formula & symmetry & case & method & remark & result \\
\hline
rhombohedral PdSe (palladium monoselenide) & R$\bar{3}$m, #166 & on the lattice of PtSe & PBEsol+DMFT & - & largest lasting moment of a d shell in the paramagnet 0.031 μB; largest instantaneous moment of a d shell 0.865 μB; mass enhancement of the quasiparticles 1.038 \\
KV2Br6 & P-31m & no spin & vdW-DF-cx & - & volume 29 Å³/atom \\
monoclinic GaAlZnSe$_2$Te$_2$ & C2, #5 & - & DFT-HSE06 & doubtful & mean electron mass 0.30 m_e \\
monoclinic Cu$_2$LiNa$_2$FrP$_2$ & C2/m, #12 & at 1 GPa & DFT-HSE06 & - & theoretical band gap 1.2 eV \\
hexagonal CdPd$_2$ & P6$_3$/mmc, #194 & - & DFT-PBEsol & - & bulk modulus 151 GPa \\
orthorhombic Lu$_4$CaSrO$_8$ & Amm2, #38 & - & DFT-HSE06 & - & theoretical band gap 4.7 eV \\
orthorhombic Ta$_2$NaKO$_6$ & Amm2, #38 & -1.5% biaxial strain in the (100) plane & DFT-PBEsol & without LO-TO splitting & top optical phonon 862 cm-1 \\
trigonal CoMgK$_2$H$_6$ & P$\bar{3}$m1, #164 & - & r2SCAN+rVV10 & doubtful: it includes the strain energy of another functional's geometry & energy of formation -0.3 eV/atom \\